Calculated properties

rSCAN run on zinc-blende NiO (F-43m) finished: magnetization M = 1.00 Bohr magnetons per atom
RPBE run on CdMn3S4 (P-3m1), at 1.5 GPa finished: magnetization M = 0.63 Bohr magnetons per atom
DFT (PBEsol) run on CoZnO2 (Cm), -2% biaxial strain in the (001) plane finished: magnetization M = 0.75 Bohr magnetons per atom
DFT (PBE) run on FeCoNi2 (F-43m), at 6 GPa finished: magnetization M = 1.38 Bohr magnetons per atom